Pd₂Ni₆PtFeMn₂ (space group P1) / r2SCAN+rVV10 (remark: doubtful: it includes the strain energy of another functional's geometry) / excess enthalpy over a mechanical mixture of Cm Mn₂FePtNi₈ and Cm Mn₂FePtPd₈ 33.44 meV/atom